- Ni2AlSi (Fm-3m), (110) surface: the study of adsorption in HSE06+D4 (starting from r2SCAN's structures) energy of adsorption of COOH from the D4-corrected HSE06 hybrid functional -1.49 eV, energy of adsorption of HCOO from the D4-corrected HSE06 hybrid functional -2.02 eV, adsorption energy of COOH relative to that of HCOO at the HSE06-D4 level 0.53 eV
- ReAu11Bi6Sb12Te6 (P-3), (10-11) surface: the study of adsorption in HSE06+D4 (starting from r2SCAN's structures) energy of adsorption of COOH from the D4-corrected HSE06 hybrid functional -0.89 eV, adsorption energy of COOH relative to that of HCOO at the HSE06-D4 level 0.42 eV
- CuGeAsTe (C2/m), (001) surface: the study of adsorption in HSE06+D4 (starting from r2SCAN+rVV10's structures) energy of adsorption of COOH from the D4-corrected HSE06 hybrid functional -0.96 eV, energy of adsorption of HCOO from the D4-corrected HSE06 hybrid functional -0.87 eV, adsorption energy of COOH relative to that of HCOO at the HSE06-D4 level -0.08 eV
- As1 Cu1 Ge1 Ni1(0001) surface (R-3m): the study of adsorption in HSE06+D4 (starting from r2SCAN+rVV10's structures) energy of adsorption of COOH from the D4-corrected HSE06 hybrid functional -0.36 eV, energy of adsorption of HCOO from the D4-corrected HSE06 hybrid functional -0.75 eV, adsorption energy of COOH relative to that of HCOO at the HSE06-D4 level 0.40 eV